First-principles data

Formula & Space group & Functional & Mixing enthalpy with respect to P2/m Ba$_{2}$CaSnTe$_{4}$ and P2/m Ba$_{2}$CaGeTe$_{4}$ [meV/atom] \\
\hline
Ba4Ca2SnGeTe8 & C2/m & HSE & 2.406 \\